Calculated properties

Compound; Symmetry; Case; Theory; Remark; Result; experiment
AgCa2YS4; P2/m; -; r2SCAN meta-GGA; -; "volumetric mass density 3.78 g/cm³; energy above the convex hull of competing phases 47 meV/atom; crystal binding energy relative to isolated atoms 4.84 eV/atom"; -
Ti2AlC MAX phase; P63/mmc; wavelength: 800, thickness: 10; PBEsol, for the best-conducting or the mean polarisation; above a zero of ε1 at 1.59 eV that is too damped to count; lowest plasmon resonance energy (max-conductivity or avg. polarization) 16.38 eV; -
Ti2AlB2; P-6m2; -; DFT (PBEsol); -; electron-phonon resistivity at 300 K 14.5 μΩ cm; -
alumotantite (aluminum orthotantalate); -; -; r2SCAN meta-GGA; without LO-TO splitting; top zone-centre optical mode 870 1/cm; -
ZrTeS2; P21/m; -; HSE06 hybrid DFT; -; computed band-gap energy 0.57 eV; -
orthorhombic RbNbMoO6 (rubidium niobium molybdenum oxide); Ima2; -; r2SCAN, of the electrons alone, at long wavelengths; -; "refractive index n 2.179; refractive index anisotropy (Δn) 0.182"; -
trigonal In2Te (indium telluride); P-3m1; -; r2SCAN+rVV10; -; "volumetric mass density 5.75 g/cm³; energy above the convex hull of competing phases 81 meV/atom; crystal binding energy relative to isolated atoms 2.81 eV/atom; N(EF) 0.21 per eV per atom"; In2Te (phase not stated): density = 6.47 g/cm³
monoclinic Be3AsP; Cc; -; r2SCAN+rVV10; -; computed Kane energy at the minimum direct band gap 0.01 eV; -
cubic LiPaRh2 intermetallic; Fm-3m; -; r2SCAN meta-GGA; -; volume per atom 17.0 Å^3/atom; -
orthorhombic Hf3AlN (hafnium aluminum nitride); Cmcm; -; r2SCAN+rVV10; -; "volumetric mass density 11.61 g/cm³; energy above the convex hull of competing phases -33 meV/atom; crystal binding energy relative to isolated atoms 6.80 eV/atom; N(EF) 0.46 per eV per atom"; Hf3AlN (phase not stated): density = 11.2 g/cm³ (ceramic)
orthorhombic ZrSBr; Pmmn; -; r2SCAN+rVV10, from the optical spectrum; -; Drude plasma frequency 3.92 eV; -
monoclinic Al2Cu2Si3P7; C2; -; r2SCAN meta-GGA; -; "energy above the convex hull of competing phases 22 meV/atom; N(EF) 0.40 per eV per atom"; -